Computed values

Task: estimate the GFN1-xTB (tight binding) result for ordered Si0.5Sn0.5 (Fm-3m).
Answer: energy relative to the P-3m1 structure -93.32 meV/atom

Task: estimate the DFT (LDA) result for rock salt BiSe (remark: doubtful: it includes the strain energy of another functional's geometry).
Answer: energy relative to the P-3m1 structure 128.9 meV/atom

Task: estimate the r²SCAN+D3(BJ) result for HgZnSe2 (R3m).
Answer: energy relative to the P-3m1 structure -127.2 meV/atom

Q: What does CHGNet 0.3.0 (machine-learned potential) give for F6 Li2 Mn1 (P42/mnm)?
A: The energy relative to the P-3m1 structure is -21.34 meV/atom.

Q: What does PBEsol+SOC give for Si2 Sn1 (Fm-3m) (remark: doubtful: it includes the strain energy of another functional's geometry)?
A: The energy relative to the P-3m1 structure is 515.2 meV/atom.

Q: What does DFT (LDA) give for ordered Sc0.5Al0.5N (I41/amd)?
A: The energy relative to the P-3m1 structure is 41.47 meV/atom.

Q: What does DFT (r2SCAN) give for O3 Y2 (P6/mmm) (initial structure: P321) (remark: doubtful: it includes the strain energy of another functional's geometry)?
A: The energy relative to the P-3m1 structure is 190.1 meV/atom.

Task: estimate the PET-OMat-S (machine-learned potential) result for Mo1 Ru1 (Pm-3m).
Answer: energy relative to the P-3m1 structure 207.5 meV/atom